initially bare Cu(110), after adsorbing 11.2 Cl per nm², 0.72 nm² cell by r2SCAN+rVV10 (remark: a rebuilt layer, which a real surface needn't reach; from a provisional projection) => average ICOHP per intact Cu–Cu back bond before the surface is modified, for a lifted surface Cu that goes on to bind 3 added Cl -1.03 eV, ICOHP_avg of the unbroken back bonds to Cu following modification (raised surface Cu bearing 3 added Cl) -0.59 eV